SnTiSSe3 (Pm) | TM (remark: doubtful: it includes the strain energy of another functional's geometry) | enthalpy of formation -0.80 eV/atom